Computed values

With transition-state theory on r2SCAN+rVV10, we obtain for the reaction Si-CH3 + H2O → Si-OH + CH4 of one molecule with one Si-CH3 bond in OSG network (SiCOH) of composition Si27C18O45H54 with 1.5 silicon atoms per CH3 group (one site picked for a low-lying product, d(Si–C) = 1.84 Å, attacked Si bound to 3 O + 1 C, leaving C to 3 H + 1 Si, ∠Si–C–X = 107°, 112°, 113°) (remark: not checked against measurements; the glass is a bond-switching model; no tunnelling or back reaction) a log10 of the pre-exponential factor in s⁻¹ at 25 °C, including the zero-point contribution of 13.9, a log10(k/s⁻¹) at 400 °C, with the molecule already next to the bond of -3.2, a log10 of the reaction rate per bond in s⁻¹ at 400 °C, in equilibrium with the gas at 1 bar of -8.8, a log10 of the pre-exponential factor in s⁻¹ at 400 °C, including the zero-point contribution of 12.7, a log10(k/s⁻¹) at 900 °C, with the molecule already next to the bond of 3.2 and a log10 of the reaction rate per bond in s⁻¹ at 900 °C, in equilibrium with the gas at 1 bar of -2.7.